Calculated properties

ordered In₀.₇₅Al₀.₂₅As (No. 215), point defect Sc(Al), alloy with an ordered atomic arrangement | DD-RSH-CAM | nearest-neighbour Sc–As distance, charge state 0 2.62 angstrom | off-center distance of the Sc dopant, charge state 0 0.01 angstrom